First-principles data

MgBe4SSe4 in R3m, +3% biaxial strain in the (10-10) plane, other dimensions held by PBEsol (remark: doubtful) → average electron effective mass 0.39 m₀